DFT results

| compound | space group | system | method | remark | result |
|---|---|---|---|---|---|
| a-Al₂O₃ with a surface OH coverage of 7.2 per nm² | - | reaction O-H* + Zr(NMe2)4 → O-Zr(NMe2)3* + HNMe2 (Zr(NMe2)4 = tetrakis(dimethylamido)zirconium), lateral cell area: 1.11 nm² | optB88-vdW//r2SCAN+rVV10 | r2SCAN+rVV10 missed its lab check on barriers; crowded by its periodic images; one patch of a glass that a learned potential made; the slab has a lower form | saddle-point energy relative to the isolated reactants -2.04 eV |
| gas-phase reaction AlH2(dmap) → AlH(CH3N(CH2)CH2CH(CH3)O) + H2 | - | dmap: 1-dimethylamino-2-propoxide | r2SCAN-D4//PBE0-D3(BJ) | the same calculation in ωB97M-V missed its lab check | 298 K enthalpy of reaction 115.0 kJ/mol |
| H-transfer step from adsorbed CHC to the Rh(111) surface, CHC* → C2* + H* | - | - | r2SCAN+rVV10//rev-vdW-DF2 | not checked against measurements; the slab's lower magnetic state isn't used | reaction energy with each species adsorbed separately 0.49 eV |
| polar orthorhombic (Pca21) ZrO₂ with Ga on 6.25% of the cation sites and Nb on 6.25% of the cation sites | - | zero stress, single Zr₂₈Ga₂Nb₂O₆₄ SQS cell, homogeneous polarization switching with polar and spacer layers interchanged | r2SCAN | the same calculation in r2SCAN+rVV10 missed its lab check; another path to the same state is lower; real films switch at far lower fields | Ec (intrinsic, max. path slope, forward) 8.8 MV/cm; intrinsic switching field from the maximum slope of the energy path, backward 6.8 MV/cm |
| Si | Fd-3m | In on Si's site at the extrinsic stacking fault on (111), charge 0, with its carrier, as in a heavily doped crystal | r2SCAN (VASP) | not checked against measurements | segregation energy at the site closest to the fault plane (negative = bound) -0.092 eV; segregation energy at the lowest-energy site near the fault (negative = bound) -0.126 eV |
| gaseous Ru(PF3)4 | - | name: tetrakis(trifluorophosphine)ruthenium | ωB97X-D3(BJ) | - | Hirshfeld charge q(Ru) -0.05 e; least positive Hirshfeld charge on one trifluorophosphine ligand -0.05 e; most positive Hirshfeld charge on one trifluorophosphine ligand 0.07 e |
| titanium disilicide | Fddd | free-standing (111) slab, 1.98 nm thick,, a < b < c, 32 atomic layers thick, both surfaces Si-terminated, cut 0.28 Å above the next Si plane, T = 300 K, transport along [11̄0] | RPBE on rescaled r2SCAN geometries | not checked against measurements; partly reconstructed from the ideal cut | ballistic-limit G/W 11.2 G₀/nm; area-specific ballistic conductance G_bal/A 0.433 ×10¹⁵ S/m²; bulk-normalized ballistic conductance per area 0.707; σ/σ_bulk (same constant τ) 0.381 |
| 6-atom cobalt nucleus on the clean RuO₂(110) surface | - | without surface reaction | PBEsol | the same calculation in r2SCAN+rVV10 missed its lab check; the slab's magnetism may be an artefact | energy of the heaped or upright form less the flat-lying form -0.11 eV |
| a-In–Ga–Zn–O with cation ratio In:Ga:Zn = 1:1:2 | - | In atom (bonded to 6 O at 2.06 to 2.60 Å), quenched sample no. 2, free of defects | r2SCAN with semicore states | such values missed their lab check, which had only other elements; a learned potential made the glass | C_Q (e²qQ/h) of ¹¹⁵In -308 MHz |
| hydrogen-terminated 4H-SiC(0001) surface with one H bonded to each topmost Si | - | reaction Si-H* + MoOCl4 → Si-Cl* + MoHOCl3, lateral cell area: 0.98 nm² | r2SCAN+rVV10 | this method missed its lab check on barriers; an electron probably moves on adsorption; on the hexagonally stacked one of this polytype's two terraces | activation barrier relative to the adsorbed state 1.89 eV |
| gas-phase reaction WOCl2 → WOCl + Cl | - | - | r2SCAN+rVV10//PBE0-D3(BJ) | a ground state's spin is unsure | 298 K enthalpy of reaction 457.9 kJ/mol |
| the gas-phase insertion SiH4 + SiH2 → Si2H6 | - | - | CCSD(T)//ωB97X-D3(BJ) | - | H(products) − H(reactants) at 298 K -223.0 kJ/mol |